DFT results

Sc2AsSe (No. 194) was studied in PBEsol, where its phonon-limited resistivity at 300 K equals 24.8 μΩ cm.
Within PET-OMAD-S (machine-learned potential), HfO2 (P42/nmc) (-2.4% biaxial strain in the (001) plane) is found to have an energy relative to the unstrained cell of 23.61 meV/atom and a mean in-plane stress, positive in tension of -15.18 GPa.
Within PBEsol, Cs2PbSeSO8 (No. 160) is found to have a mean electronic relative permittivity of 3.250, a long-wavelength refractive index (mean over directions) of 1.803 and a birefringence (extraordinary less ordinary index) of -0.082.
CdZrIrNi intermetallic (No. 216) was studied in PBEsol, where its lowest optical phonon at the zone centre (negative if imaginary) equals 125.3 cm⁻¹.
Within r2SCAN, the calcium iron platinum silicide CaFePtSi2 (No. 119) is found to have a density of 7.179 g/cm³, a mean distance to the nearest neighbour of 2.506 Å, a lattice constant a of 4.011 Å, a lattice constant c of 9.984 Å and a mean distance from the Fe site to its 4 nearest neighbours of 2.356 Å.
the zinc indium fluoride ZnInF6 (No. 148) was studied in TM, where its density of states within about 0.2 eV of the Fermi level equals 0.915 states/eV per atom.
Within LDA, Pd5GeSi4 (No. 123) (remark: doubtful: it includes the strain energy of another functional's geometry) is found to have an energy of formation of -0.34 eV/atom.
SrZrAs2O8 (C2/m) was studied in r2SCAN, where its energy of formation equals -2.38 eV/atom.